Calculated properties

Formula, Space group, System, Theory, Result
NaCuZrS3, Cmcm, -, HSE06+SOC, undoped Seebeck coefficient (900 K) 43 μV/K
CsTbS2, "R-3m, No. 166", holes, hybrid DFT (HSE06), Seebeck coefficient at 600 K (doping 1e+18 per cm³) 679 μV/K; Seebeck coefficient at 600 K (doping 1e+19 per cm³) 482 μV/K; Seebeck coefficient at 600 K (doping 1e+20 per cm³) 289 μV/K; Seebeck coefficient at 600 K (doping 1e+21 per cm³) 136 μV/K